[r2SCAN] scheelite-type strontium molybdate(VI) (space group #88): vibrational Helmholtz free energy at 50 K = 67 meV/atom, vibrational Helmholtz free energy at 100 K = 64 meV/atom, vibrational Helmholtz free energy at 200 K = 53 meV/atom, vibrational Helmholtz free energy at 298 K = 33 meV/atom, vibrational Helmholtz free energy at 600 K = -62 meV/atom, vibrational Helmholtz free energy at 1000 K = -243 meV/atom